At the RPBE level, diffusion of the interstitial H along the Σ3 (111)[1-10] symmetric tilt grain boundary in rock-salt TiN (remark: not checked against measurements) shows a defect segregation energy, E_seg, from the TiN bulk to the boundary (negative for attraction) of -1.26 eV.